Calculated properties

3C-carborundum in No. 216, cadmium atom occupying a silicon lattice site, q = -2, defect density 1×10²⁰ cm⁻³, without phonon-carrier scattering / HSE06 (partly with r²SCAN force constants) + T-matrix and Boltzmann transport (remark: the same calculation in r2SCAN missed its lab check on dopants that give free carriers; the defect's scattering is probably a little low; from a small supercell, whose images affect the defect strongly) / average defect scattering rate of 2 THz phonons from the force-constant difference alone 0.060 ns⁻¹ / average defect scattering rate of 3 THz phonons from the force-constant difference alone 0.31 ns⁻¹ / average defect scattering rate of 4 THz phonons from the force-constant difference alone 1.3 ns⁻¹ / average defect scattering rate of 6 THz phonons from the force-constant difference alone 24 ns⁻¹ / average defect scattering rate of 8 THz phonons from the force-constant difference alone 140 ns⁻¹ / average defect scattering rate of 12 THz phonons from the force-constant difference alone 72 ns⁻¹
α-gallium(III) nitride, chromium atom occupying a gallium lattice site, defect conc. 1E20/cm3, q = +1, 2 unpaired e⁻, excl. free-carrier scattering / r²SCAN + T-matrix and Boltzmann transport (remark: this method missed its lab check on dopants that give free carriers; the defect's scattering is probably a little low; leaves out scattering by the defect's spin or reorientation; the change in the bonds probably reaches beyond the atoms calculated) / average defect scattering rate of 1 THz phonons from the force-constant difference alone 0.0072 ns⁻¹ / average defect scattering rate of 1.5 THz phonons from the force-constant difference alone 0.040 ns⁻¹ / average defect scattering rate of 2 THz phonons from the force-constant difference alone 0.14 ns⁻¹ / average defect scattering rate of 3 THz phonons from the force-constant difference alone 0.78 ns⁻¹ / average defect scattering rate of 4 THz phonons from the force-constant difference alone 3.3 ns⁻¹ / average defect scattering rate of 6 THz phonons from the force-constant difference alone 14 ns⁻¹
alpha-Al2O3 in R-3c, As on Al's site, charge -2, As relaxed off the site, no free-carrier scattering, 1e20 defects/cm³ / PBEsol (partly with r²SCAN force constants) + T-matrix and Boltzmann transport (remark: the same calculation in r2SCAN missed its lab check on dopants that give free carriers; the defect's scattering is probably a little low) / average defect scattering rate of 2 THz phonons from the force-constant difference alone 2.8 ns⁻¹ / average defect scattering rate of 3 THz phonons from the force-constant difference alone 120 ns⁻¹ / average defect scattering rate of 4 THz phonons from the force-constant difference alone 66 ns⁻¹ / average defect scattering rate of 6 THz phonons from the force-constant difference alone 260 ns⁻¹ / average defect scattering rate of 8 THz phonons from the force-constant difference alone 230 ns⁻¹ / average defect scattering rate of 12 THz phonons from the force-constant difference alone 260 ns⁻¹
zinc-blende GeSi in No. 216, nickel interstitial, ordered structure, neutral charge state, defect concentration 1×10²⁰ cm⁻³ / r²SCAN + T-matrix and Boltzmann transport (remark: this method missed its lab check; the real, disordered material conducts heat much less well; rough, as an atom is too loosely held to be harmonic) / average defect scattering rate of 0.5 THz phonons from the force-constant difference alone 0.0027 ns⁻¹ / average defect scattering rate of 1 THz phonons from the force-constant difference alone 0.048 ns⁻¹ / average defect scattering rate of 1.5 THz phonons from the force-constant difference alone 0.31 ns⁻¹ / average defect scattering rate of 2 THz phonons from the force-constant difference alone 1.8 ns⁻¹ / average defect scattering rate of 3 THz phonons from the force-constant difference alone 37 ns⁻¹ / average defect scattering rate of 4 THz phonons from the force-constant difference alone 51 ns⁻¹
beta-gallia in No. 12, nickel atom occupying a gallium lattice site, octahedral Ga site, charge -1, 2 unpaired electrons, no free-carrier scattering, 1e20 defects/cm³ / r²SCAN + T-matrix and Boltzmann transport (remark: this method missed its lab check on dopants that give free carriers; the defect's scattering is probably a little low; leaves out scattering by the defect's spin or reorientation; the longest shear waves are probably too slow) / average defect scattering rate of 1 THz phonons from the force-constant difference alone 0.048 ns⁻¹
w-aluminium nitride, chromium atom occupying an aluminum lattice site, defect conc. 1E20/cm3, q = +1, 2 unpaired e⁻, excl. free-carrier scattering / r²SCAN + T-matrix and Boltzmann transport (remark: this method missed its lab check on dopants that give free carriers; the defect's scattering is probably a little low; leaves out scattering by the defect's spin or reorientation) / average defect scattering rate of 2 THz phonons from the force-constant difference alone 0.089 ns⁻¹ / average defect scattering rate of 3 THz phonons from the force-constant difference alone 0.44 ns⁻¹ / average defect scattering rate of 4 THz phonons from the force-constant difference alone 1.4 ns⁻¹ / average defect scattering rate of 6 THz phonons from the force-constant difference alone 8.6 ns⁻¹ / average defect scattering rate of 8 THz phonons from the force-constant difference alone 32 ns⁻¹ / average defect scattering rate of 12 THz phonons from the force-constant difference alone 26 ns⁻¹
rhombohedral IGZO in No. 160, tin atom occupying an indium lattice site, ordered cell, defect charge +1, defect density 1e20 cm⁻³, scattering by free carriers not included / r²SCAN + T-matrix and Boltzmann transport (remark: this method missed its lab check on dopants that give free carriers; the defect's scattering is probably a little low; the real, disordered material conducts heat much less well) / average defect scattering rate of 0.5 THz phonons from the force-constant difference alone 0.0028 ns⁻¹ / average defect scattering rate of 1 THz phonons from the force-constant difference alone 0.038 ns⁻¹ / average defect scattering rate of 1.5 THz phonons from the force-constant difference alone 0.16 ns⁻¹ / average defect scattering rate of 2 THz phonons from the force-constant difference alone 0.46 ns⁻¹ / average defect scattering rate of 3 THz phonons from the force-constant difference alone 28 ns⁻¹ / average defect scattering rate of 4 THz phonons from the force-constant difference alone 9.7 ns⁻¹
c-boron monophosphide, beryllium atom occupying a boron lattice site, q = -1, defect density 1×10²⁰ cm⁻³, without phonon-carrier scattering / r²SCAN + T-matrix and Boltzmann transport (remark: this method missed its lab check on dopants that give free carriers) / average defect scattering rate of 1.5 THz phonons from the force-constant difference alone 0.014 ns⁻¹ / average defect scattering rate of 2 THz phonons from the force-constant difference alone 0.044 ns⁻¹ / average defect scattering rate of 3 THz phonons from the force-constant difference alone 0.23 ns⁻¹ / average defect scattering rate of 4 THz phonons from the force-constant difference alone 0.83 ns⁻¹ / average defect scattering rate of 6 THz phonons from the force-constant difference alone 7.8 ns⁻¹ / average defect scattering rate of 8 THz phonons from the force-constant difference alone 48 ns⁻¹